With PBEsol ΔSCF on r2SCAN+rVV10 geometries, we obtain for a surface Mo atom (bonded to 10 Mo, and to Mo and Cl of the adsorbate; level with the adsorbate-free surface's top heavy atom) beside intact adsorbed MoO2Cl2 on uncovered (110) face of molybdenum (adsorbate coverage of 0.89 per nm²) (remark: its lab check passed, but had no case like this; partly dissociated, with a bond stretched by over 18%; at best metastable, as a reacted form is lower) an E_B(Mo 3d5/2) (E_F = 0, calibrated to one experimental line) of 227.57 eV and a Mo 3d5/2 CLS relative to the substrate component of -0.32 eV.

Calculations on a Mo atom (in Cl4Mo; bonded to 4 Cl, and to 2 O of the surface) of the adsorbed product of the step O-H* + MoCl5 → O-MoCl4* + HCl on hydroxylated (-111) surface of monoclinic HfO2 with 2.3 terminal and 2.3 bridging OH groups per nm² (adsorbate coverage of 0.76 per nm²) with PBEsol ΔSCF on r2SCAN+rVV10 geometries (remark: its lab check passed, but had no case like this; its calibration, in a metal, may not carry over; the product may have lower forms; about the mean of a spin-split line; functionals disagree widely; less sure for a transition metal in a compound) yield an E_B(Mo 3d5/2) (adsorbate-free surface E_vac = 0, calibrated to one experimental line) of 236.22 eV.

Calculations on a Mo atom (in Cl3H3MoN2; bonded to N and 3 Cl, and to O of the surface) of the adsorbed product of the step O-MoCl4* + N2H4 → O-MoCl3(NHNH2)* + HCl (earlier: MoCl5 binds at O-H and loses Cl as HCl) on α-cristobalite SiO2(101) with 4.9 single silanols per nm² (coverage 0.61 per nm²) with PBEsol ΔSCF on r2SCAN+rVV10 geometries (remark: its lab check passed, but had no case like this; its calibration, in a metal, may not carry over; the product may have lower forms; about the mean of a spin-split line; functionals disagree widely; less sure for a transition metal in a compound) yield an E_B(Mo 3d5/2) (adsorbate-free surface E_vac = 0, calibrated to one experimental line) of 236.58 eV.

With r2SCAN ΔSCF on r2SCAN+rVV10 geometries, we obtain for a surface Mo atom (bonded to 3 N; 0.3 Å below the surface's top heavy atom; one of 8 alike) of clean (001) surface of β-Mo2N (remark: its lab check passed, but had no case like this; its calibration, in a metal, may not carry over) an E_B(Mo 3d5/2) (E_F = 0, calibrated to one experimental line) of 228.24 eV.